Simulation summary

formula	symmetry	case	method	remark	surface energy per unit area [J m⁻²]
LiScRhSb	F-43m	(331) surface	DFT-PBEsol	may be polar	1.34